Simulation summary

crystal	case	theory	remark	result
P21/c-Hf₀.₅Zr₀.₅O₂	epitaxially strained to the (101) plane of the polar phase at -3% biaxial strain, in its own lowest-energy orientation, single Hf₁₆Zr₁₆O₆₄ SQS	r2SCAN+rVV10	the monoclinic phase is strongly distorted	volume per cation site 34.58 Å³; mean in-plane stress (positive if tensile) -3.7 GPa
titanium-doped Hf₀.₅Zr₀.₅O₂, orthorhombic, space group Pbcn (No. 60), 3.12% cation-site doping	unstressed, disorder represented by a single Zr₁₆Hf₁₅TiO₆₄ quasirandom cell	r2SCAN+rVV10	-	volume per cation site 36.46 Å³
yttrium-doped wurtzite Al₀.₆₇Sc₀.₃₃N (8.33% of cation sites)	(0001) epitaxial film, +3% biaxial strain, alloy modeled by one Al₂₈Sc₁₆Y₄N₄₈ SQS	r2SCAN+rVV10	-	volume per cation site 24.35 Å³; c/a ratio 1.398; mean internal parameter u 0.4231; mean in-plane stress (positive if tensile) 6.1 GPa
AlN, layered hexagonal, buckling suppressed by constraint, Sc dopant on 41.7% of cation sites	epitaxially strained to the (0001) plane of the wurtzite phase at +1% biaxial strain, single Al₂₈Sc₂₀N₄₈ SQS	r2SCAN+rVV10	-	volume per cation site 21.48 Å³; c/a ratio 1.330; mean in-plane stress (positive if tensile) -17.1 GPa